DFT results

| Compound | Case | Theory | Remark | Result |
|---|---|---|---|---|
| amorphous InGaZnO4 quenched at 3 K/ps | O atom (bonded to 2 In and 2 Ga at 2.01 to 2.34 Å), quenched sample no. 8, free of defects | r²SCAN with semicore states | such values missed their lab check; a learned potential made the glass | ¹⁷O quadrupole coupling C_Q (eQV_zz/h) -1.78 MHz |
| amorphous In-Ga-Zn oxide (In:Ga:Zn = 1:1:2) | O atom (bonded to 1 In, 1 Ga and 1 Zn at 1.82 to 2.16 Å), defect-free, quenched sample 1 | r²SCAN with semicore states | such values missed their lab check; a learned potential made the glass; the sign means little, as η is near 1 | ¹⁷O quadrupole coupling C_Q (eQV_zz/h) -4.54 MHz |
| amorphous indium gallium zinc oxide with an atomic ratio of In:Ga:Zn = 1:3:2 | O atom (bonded to 1 In, 1 Ga and 2 Zn; 2.37 Å from the defect) at an O vacancy holding two H (charge +2; as one H on metal and a hydroxyl; the missing O was bonded to 1 In, 1 Ga and 2 Zn; nearest metals Ga at 1.7 Å, Zn at 2.1 Å, Zn at 2.3 Å, In at 2.8 Å and Ga at 3.5 Å) | HSE06 on r²SCAN geometries | such values missed their lab check; a learned potential made the glass | ¹⁷O quadrupole coupling C_Q (eQV_zz/h) -1.77 MHz |
| glassy Ga2O3 | O atom (bonded to 4 Ga at 1.91 to 2.04 Å), quenched sample no. 3, free of defects | r2SCAN | such values missed their lab check; a learned potential made the glass | ¹⁷O quadrupole coupling C_Q (eQV_zz/h) 2.23 MHz; asymmetry parameter η of the electric field gradient tensor 0.82 |
| amorphous oxide of In and Ga in the atomic ratio 3:1 | O atom (bonded to 3 In and 1 Ga; 2.79 Å from the defect) at an O vacancy holding one H (charge +1; as H on metal; the missing O was bonded to 4 In; nearest metals In at 2.1 Å, In at 2.2 Å, In at 2.3 Å, In at 3.0 Å and Ga at 3.3 Å) | r2SCAN | such values missed their lab check; a learned potential made the glass | ¹⁷O quadrupole coupling C_Q (eQV_zz/h) 3.06 MHz; asymmetry parameter η of the electric field gradient tensor 0.56 |
| amorphous oxide of In and Zn in the atomic ratio 1:1 | O atom (bonded to 1 In and 3 Zn; 3.13 Å from the defect) at an O vacancy (charge 0; the missing O was bonded to 1 In and 3 Zn; nearest metals In at 1.7 Å, Zn at 1.7 Å, Zn at 1.7 Å, Zn at 2.6 Å and Zn at 3.3 Å) | r2SCAN | such values missed their lab check; a learned potential made the glass | ¹⁷O quadrupole coupling C_Q (eQV_zz/h) -1.43 MHz; asymmetry parameter η of the electric field gradient tensor 0.47 |
| amorphous oxide of Ga and Zn in the atomic ratio 1:5 | O atom (bonded to 1 Ga and 3 Zn at 1.83 to 2.18 Å), quenched sample no. 1, free of defects | HSE06 on r²SCAN geometries | such values missed their lab check; a learned potential made the glass | ¹⁷O quadrupole coupling C_Q (eQV_zz/h) -3.10 MHz |
| amorphous indium gallium zinc oxide with an atomic ratio of In:Ga:Zn = 2:2:1 | O atom (bonded to 1 In, 2 Ga and 1 Zn; to 1 In and 3 Ga without the defect; 2.85 Å from the defect) at interstitial H (charge +1; as a hydroxyl; nearest metals Zn at 2.5 Å, Zn at 2.6 Å, Ga at 2.7 Å, In at 2.7 Å and In at 2.9 Å) | r2SCAN | such values missed their lab check; a learned potential made the glass | ¹⁷O quadrupole coupling C_Q (eQV_zz/h) 2.71 MHz; asymmetry parameter η of the electric field gradient tensor 0.65 |
| amorphous indium gallium zinc oxide with an atomic ratio of In:Ga:Zn = 2:1:3 | O atom (bonded to 1 In, 1 Ga and 2 Zn; to 1 In, 1 Ga and 1 Zn without the defect; 3.13 Å from the defect) at interstitial H (charge -1; as H on metal; nearest metals In at 1.8 Å, In at 2.5 Å, In at 2.9 Å, In at 3.2 Å and Zn at 3.3 Å) | LAK on r²SCAN geometries | such values missed their lab check; a learned potential made the glass; usually not the lowest form at this charge | ¹⁷O quadrupole coupling C_Q (eQV_zz/h) -1.99 MHz |
| amorphous oxide of Ga and Zn in the atomic ratio 2:1 | O atom (neighbours Ga at 1.80 Å (which has 4 O), Zn at 1.90 Å (3 O), Zn at 1.93 Å (4 O); 2.47 Å from the defect) at interstitial H (charge -1; as H on metal; nearest metals Zn at 1.6 Å, Zn at 1.7 Å, Zn at 2.4 Å, Zn at 2.8 Å and Ga at 3.5 Å) | r2SCAN | such values missed their lab check; a learned potential made the glass; usually not the lowest form at this charge; includes a lasting rearrangement of the glass | ¹⁷O quadrupole coupling C_Q (eQV_zz/h) 4.63 MHz; asymmetry parameter η of the electric field gradient tensor 0.54 |
| amorphous indium gallium zinc oxide with an atomic ratio of In:Ga:Zn = 5:1:3 | O atom (bonded to 2 In and 3 Zn; 2.96 Å from the defect) at an O vacancy holding one H (charge +1; as H on metal; the missing O was bonded to 3 In and 1 Zn; nearest metals In at 2.0 Å, In at 2.4 Å, In at 2.5 Å, Zn at 2.9 Å and In at 3.4 Å) | HSE06 on r²SCAN geometries | such values missed their lab check; a learned potential made the glass; the structure isn't a minimum in HSE06 | ¹⁷O quadrupole coupling C_Q (eQV_zz/h) -1.87 MHz |
| amorphous indium gallium zinc oxide with an atomic ratio of In:Ga:Zn = 2:1:2 | O atom (bonded to 3 In and 1 Ga; 3.00 Å from the defect) at an O vacancy (charge +2; the missing O was bonded to 2 In, 1 Ga and 1 Zn; nearest metals Zn at 2.0 Å, Ga at 2.4 Å, In at 2.4 Å, In at 2.4 Å and Zn at 3.2 Å) | HSE06 on r²SCAN geometries | such values missed their lab check; a learned potential made the glass; includes a lasting rearrangement of the glass | ¹⁷O quadrupole coupling C_Q (eQV_zz/h) -0.93 MHz |
| amorphous Ga-Zn oxide (Ga:Zn = 1:1) | O atom (bonded to 2 Ga and 1 Zn; 3.77 Å from the defect) at interstitial H (charge -1; as H on metal; nearest metals Zn at 1.7 Å, Zn at 1.8 Å, Ga at 2.5 Å, Zn at 3.1 Å and Ga at 3.3 Å) | LAK on r²SCAN geometries | such values missed their lab check; a learned potential made the glass; usually not the lowest form at this charge | ¹⁷O quadrupole coupling C_Q (eQV_zz/h) 5.33 MHz |
| amorphous indium gallium zinc oxide with an atomic ratio of In:Ga:Zn = 3:1:2 | O atom (bonded to 4 In; 2.89 Å from the defect) at an O vacancy holding two H (charge +2; as one H on metal and a hydroxyl; the missing O was bonded to 2 In, 1 Ga and 1 Zn; nearest metals In at 2.0 Å, In at 2.2 Å, Ga at 2.2 Å, Zn at 2.9 Å and Ga at 3.4 Å) | r2SCAN | such values missed their lab check; a learned potential made the glass | ¹⁷O quadrupole coupling C_Q (eQV_zz/h) 1.82 MHz; asymmetry parameter η of the electric field gradient tensor 0.44 |
| amorphous indium gallium zinc oxide with an atomic ratio of In:Ga:Zn = 2:1:1 | O atom (bonded to 1 In, 1 Ga and 1 Zn; to 2 In and 1 Ga without the defect; 3.81 Å from the defect) at an O vacancy holding one H (charge -1; as H on metal; the missing O was bonded to 3 In and 1 Zn; nearest metals Zn at 1.8 Å, In at 2.2 Å, In at 2.7 Å, In at 2.8 Å and In at 3.4 Å) | r2SCAN | such values missed their lab check; a learned potential made the glass; it may ionize in a larger cell; metals trap two of the electrons, and in HSE06 such forms are almost never as stable as charge +1; the sign means little, as η is near 1 | ¹⁷O quadrupole coupling C_Q (eQV_zz/h) 3.54 MHz; asymmetry parameter η of the electric field gradient tensor 0.97 |
| amorphous In-Ga oxide (In:Ga = 2:1) | O atom (bonded to 2 In and 1 Ga; 3.05 Å from the defect) at an O vacancy (charge 0; the missing O was bonded to 2 In and 1 Ga; nearest metals In at 1.7 Å, In at 1.7 Å, Ga at 2.6 Å, Ga at 3.1 Å and Ga at 3.3 Å) | LAK on r²SCAN geometries | such values missed their lab check; a learned potential made the glass; it may ionize in a larger cell | ¹⁷O quadrupole coupling C_Q (eQV_zz/h) 5.54 MHz |
| amorphous indium gallium zinc oxide with an atomic ratio of In:Ga:Zn = 1:2:1 | O atom (bonded to 1 In and 2 Ga at 1.82 to 2.16 Å), quenched sample no. 1, free of defects | r²SCAN with semicore states | such values missed their lab check; a learned potential made the glass | ¹⁷O quadrupole coupling C_Q (eQV_zz/h) 5.87 MHz |